crystal, symmetry, functional, formation energy [eV per atom], measured
rhombohedral Cs3Zr4Se8, R3m, PBEsol, -1.4, -
hexagonal Y2In, P63/mmc, r²SCAN, -0.5, -
Cd2(BF4)As, P212121, r²SCAN+rVV10, -2.1, -
CaBiO2Cl, I4mm, r²SCAN, -2.2, -
monoclinic tritellurium dichloride, P21/c, r²SCAN+rVV10, -0.4, "formation enthalpy = -154 kJ/mol, or -0.319 eV/atom (298 K, e.m.f. of galvanic cells)"
KNaZn2As2, P-3m1, r²SCAN, -0.6, -
Ge4TeSe3, P3m1, r²SCAN+D4, -0.2, -
hexagonal NbSeBr3, P63/m, r²SCAN+D4, -0.8, -
W2O3Br4, C2/m, r²SCAN+rVV10, -1.4, -
monoclinic tellurium(I) iodide, Cm, optB86b-vdW, -0.1, "TeI (α, P-1): formation enthalpy = -7.91 kJ/mol (298.15 K, e.m.f.)"
trigonal germanium(II) bromide, P-3m1, r²SCAN, -0.6, -
cubic LaAgAuTl, F-43m, PBE, -0.4, -
YPo, Fm-3m, r²SCAN, -1.1, -
orthorhombic Th2PtSi3, Imm2, r²SCAN, -1.0, -
rhombohedral LaGaO3, R-3c, HSE06, -2.8, -
monoclinic Li3Cu2SbO6, C2/c, r²SCAN, -1.6, -